Compound & Space group & Functional & Heat of formation [eV per atom] \\
\hline
CsKPdC$_2$ & #156 & r2SCAN & -0.03 \\
Cu$_2$O$_3$ & #167 & r2SCAN+U & -0.48 \\